{"compound": "Li2PbGeSe3S", "space_group": "Cm", "method": "HSE", "mean interatomic distance between selenium and its 3 nearest neighbouring atoms [Å]": 2.508, "mean interatomic distance between sulfur and its 3 nearest neighbouring atoms [Å]": 2.380}
{"compound": "HgIn2TeSe3", "space_group": "Cm", "method": "HSE", "mean interatomic distance between selenium and its 3 nearest neighbouring atoms [Å]": 2.642, "mean interatomic distance between tellurium and its 3 nearest neighbouring atoms [Å]": 2.800}
{"compound": "Zn2Rb2OSe2", "space_group": "C2/m", "method": "HSE", "mean interatomic distance between selenium and its 3 nearest neighbouring atoms [Å]": 2.552}
{"compound": "SnHf2S4TeSe", "space_group": "Cm", "method": "r2SCAN+D3(BJ)", "mean interatomic distance between selenium and its 3 nearest neighbouring atoms [Å]": 2.675, "mean interatomic distance between tellurium and its 3 nearest neighbouring atoms [Å]": 2.924}
{"compound": "Bi4SeS3Te2", "space_group": "Pm", "method": "r2SCAN+D3(BJ)", "mean interatomic distance between selenium and its 3 nearest neighbouring atoms [Å]": 2.859, "mean interatomic distance between sulfur and its 3 nearest neighbouring atoms [Å]": 2.751}
{"compound": "Ga2In2STe2Se", "space_group": "Pm", "method": "r2SCAN+D3(BJ)", "mean interatomic distance between selenium and its 3 nearest neighbouring atoms [Å]": 2.575, "mean interatomic distance between tellurium and its 3 nearest neighbouring atoms [Å]": 2.732}
{"compound": "Li2AcAlSe3S", "space_group": "Cm", "method": "r²SCAN", "mean interatomic distance between selenium and its 3 nearest neighbouring atoms [Å]": 2.520}
{"compound": "ordered Sn2Se1.5S1.5", "space_group": "P2/m", "method": "rVV10", "mean interatomic distance between selenium and its 3 nearest neighbouring atoms [Å]": 2.846, "mean interatomic distance between sulfur and its 3 nearest neighbouring atoms [Å]": 2.766}
{"compound": "Pt2TaSe5Te", "space_group": "Cm", "method": "r2SCAN+D3(BJ)", "mean interatomic distance between selenium and its 3 nearest neighbouring atoms [Å]": 2.573}